DFT results

formula	space group	case	functional	remark	computed minimum direct energy gap [eV]
ordered Pb2CdO2Br0.5Cl1.5	P1, #1	biaxially strained by +1.5% in the (010) plane	DSH	-	4.208
LaY3Ge2Mo2O16	C2, #5	biaxially strained by +3% in the (010) plane	HSE06 hybrid DFT	-	3.711
Ga6AlN3As4	Imm2	-	HSE06 hybrid DFT	-	0.419
ordered AgGaSe1.5S0.5	Fmm2, #42	at the lattice parameters of In2Ga2Se3S	HSE06 hybrid DFT	doubtful: the cells may differ in a second way, such as a distortion that only some of them made, so their differences needn't come from the stated change	1.617